ZrSeTe (C2/m), uniaxially strained by +0.8% along [100] | r2SCAN+SOC | density of states within about 0.2 eV of the Fermi level 0.111 states/eV per atom
TaWMo₂N₄ (Amm2) | optPBE-vdW | density of states within about 0.2 eV of the Fermi level 0.436 states/eV per atom
Hf₃S₂Se₃Te (P3m1), ε_biax = -0.8% in the (0001) plane | HSE06+D3(BJ) | density of states within about 0.2 eV of the Fermi level 0.141 states/eV per atom | energy relative to the unstrained cell 1.490 meV/atom | mean in-plane stress, positive in tension -1.225 GPa
ZrTa₂Al₄ (I4/mmm) | rev-vdW-DF2 (remark: doubtful: the average over energy may be far from the value at the Fermi level itself, and can even change the other way) | density of states within about 0.2 eV of the Fermi level 0.329 states/eV per atom
HfTi2 (P6/mmm), on the lattice of HfZr2 | LDA (VWN) | density of states within about 0.2 eV of the Fermi level 1.165 states/eV per atom | mean Fermi velocity 2.003 10⁵ m/s
delafossite PdCoO₂, uniaxially strained by +1.5% along [0001] | TM | density of states within about 0.2 eV of the Fermi level 0.149 states/eV per atom
PtZn₂Si (P6₃/mmc) | r²SCAN | density of states within about 0.2 eV of the Fermi level 0.203 states/eV per atom
Zr₂Zn₃In (Pmm2) | GGA-PBEsol | density of states within about 0.2 eV of the Fermi level 0.539 states/eV per atom
Zr₃N₂ (R-3m) | HSE | density of states within about 0.2 eV of the Fermi level 0.295 states/eV per atom
MoNi4 (I4/m), +1.5% biaxial strain in the (001) plane | GGA-PBEsol | density of states within about 0.2 eV of the Fermi level 1.007 states/eV per atom | energy relative to the unstrained cell 3.957 meV/atom | mean in-plane stress, positive in tension 3.839 GPa
Ti₆Si₂As (P-62m) | LDA | density of states within about 0.2 eV of the Fermi level 0.430 states/eV per atom
ordered Ti₂Ge₀.₅Si₀.₅ (I422) | SCAN+rVV10 | density of states within about 0.2 eV of the Fermi level 0.464 states/eV per atom